DFT results

Compound & System & Functional & Remark & Result \\
\hline
substitutional Ga at a lattice site 2.3 Å below the stepped Ru(10-15) surface & - & rev-vdW-DF2 & this method missed its lab check on pure metals & substitution energy (Ga taken from gaseous GaH3 minus 3/2 H2, Ru returned to solid Ru) -1.81 eV; segregation energy (from the like site 3.9 Å deep, negative if this site is favored) -0.24 eV \\
Ti-doped Cu(110) (one substitutional dopant, site 2.5 Å below the surface) & - & rev-vdW-DF2 & this method missed its lab check on pure metals & substitution energy (Ti taken from solid Ti, Cu returned to solid Cu) -0.03 eV; segregation energy (from the like site 3.7 Å deep, negative if this site is favored) -0.25 eV \\
Ni in place of one Si atom 3.1 Å below the Ni-terminated δ-Ni2Si(100) surface & axis convention b < a < c & rev-vdW-DF2 & this method missed its lab check on pure metals; the clean slab may be magnetic & substitution energy (Ni taken from ferromagnetic solid Ni, Si returned to solid Si) 2.07 eV \\
C-doped Ta(110) (one substitutional dopant, site 4.6 Å below the surface) & off-site relaxation of C & RPBE on rescaled rev-vdW-DF2 geometries & the same calculation in rev-vdW-DF2 missed its lab check on pure metals & substitution energy (C taken from gaseous CH4 minus 2 H2, Ta returned to solid Ta) 3.18 eV \\
substitutional Sn at the Co site 2.1 Å below the Al/Co-terminated CoAl(110) surface & - & BEEF-vdW on rescaled rev-vdW-DF2 geometries & the same calculation in rev-vdW-DF2 missed its lab check on pure metals; metastable, as a structure with a displaced host atom lies over 1 eV lower & substitution energy (Sn taken from solid α-Sn, Co returned to ferromagnetic solid Co) 2.86 eV; segregation energy (from the like site 4.1 Å deep, negative if this site is favored) -1.18 eV \\
As in place of one Ir atom in the top plane of the stepped Ir(211) surface & - & rev-vdW-DF2 & this method missed its lab check on pure metals & substitution energy (As taken from gaseous AsH3 minus 3/2 H2, Ir returned to solid Ir) -2.64 eV; segregation energy (from the like site 4.6 Å deep, negative if this site is favored) -3.40 eV \\
carbon incorporated at one Si lattice site 3.0 Å beneath the NiSi$_2$(111) surface (Si-terminated) & off-site relaxation of C & RPBE on rescaled rev-vdW-DF2 geometries & the same calculation in rev-vdW-DF2 missed its lab check on pure metals; a whole plane shifted sideways, so it may depend on the slab's size & substitution energy (C taken from gaseous CH4 minus 2 H2, Si returned to solid Si) 5.06 eV \\
N_Si in ScSi(010) (Sc-terminated, site depth 5.4 Å) & axes c < a < b, N relaxes off the site & RPBE on rescaled rev-vdW-DF2 geometries & the same calculation in rev-vdW-DF2 missed its lab check on pure metals & substitution energy (N taken from gaseous NH3 minus 3/2 H2, Si returned to solid Si) 2.08 eV \\
chlorine incorporated at one Si lattice site 4.5 Å beneath the CoSi$_2$(111) surface (Si-terminated) & - & BEEF-vdW on rescaled rev-vdW-DF2 geometries & the same calculation in rev-vdW-DF2 missed its lab check on pure metals; the thin clean slab is slightly more stable with its upper planes slid & substitution energy (Cl taken from gaseous HCl minus ½ H2, Si returned to solid Si) 3.30 eV; segregation energy (from the like site 6.1 Å deep, negative if this site is favored) -0.03 eV \\
Ga in place of one Al atom in the top plane of the Al/Rh-terminated RhAl(110) surface & - & rev-vdW-DF2 & this method missed its lab check on pure metals & substitution energy (Ga taken from gaseous GaH3 minus 3/2 H2, Al returned to solid Al) -1.18 eV; segregation energy (from the like site 4.3 Å deep, negative if this site is favored) -0.53 eV \\
Pd_Ti in TiSi$_2$(111) (C54 phase, Si-terminated, site depth 1.8 Å) & lattice parameters a < b < c & rev-vdW-DF2 & this method missed its lab check on pure metals; the clean surface is partly reconstructed & substitution energy (Pd taken from solid Pd, Ti returned to solid Ti) 1.22 eV; segregation energy (from the like site 4.7 Å deep, negative if this site is favored) -0.41 eV \\
Br_Nb in NbSi$_2$(10-12) (Si-terminated, site depth 4.1 Å) & off-site relaxation of Br & rev-vdW-DF2 & this method missed its lab check on pure metals; a host atom moved far off its site & substitution energy (Br taken from gaseous HBr minus ½ H2, Nb returned to solid Nb) 5.49 eV \\
Mg_Ir in IrSi(011) (Si-terminated, site depth 0.8 Å) & c > a > b cell setting, Mg does not stay on the site when relaxed & r2SCAN+rVV10 on rescaled rev-vdW-DF2 geometries & the same calculation in rev-vdW-DF2 missed its lab check on pure metals & substitution energy (Mg taken from solid Mg, Ir returned to solid Ir) 0.13 eV; segregation energy (from the like site 3.5 Å deep, negative if this site is favored) -0.49 eV \\
W(100) with one top-layer W atom replaced by Ru & - & BEEF-vdW on rescaled rev-vdW-DF2 geometries & the same calculation in rev-vdW-DF2 missed its lab check on pure metals & substitution energy (Ru taken from solid Ru, W returned to solid W) -0.70 eV; segregation energy (from the like site 4.6 Å deep, negative if this site is favored) -1.27 eV \\
substitutional Mg at the Sc site 2.6 Å below the Al/Sc-terminated Al$_3$Sc(111) surface & - & r2SCAN+rVV10 on rescaled rev-vdW-DF2 geometries & the same calculation in rev-vdW-DF2 missed its lab check on pure metals & substitution energy (Mg taken from solid Mg, Sc returned to solid Sc) 1.88 eV; segregation energy (from the like site 4.9 Å deep, negative if this site is favored) -0.38 eV \\
F in place of one Ti atom 2.2 Å below the Ti(0001) surface & F relaxes off the site & r2SCAN+rVV10 on rescaled rev-vdW-DF2 geometries & the same calculation in rev-vdW-DF2 missed its lab check on pure metals; magnetic, but relaxed without spin; metastable, as a structure with a displaced host atom lies over 1 eV lower & substitution energy (F taken from gaseous HF minus ½ H2, Ti returned to solid Ti) 0.51 eV; segregation energy (from the like site 4.5 Å deep, negative if this site is favored) 0.23 eV \\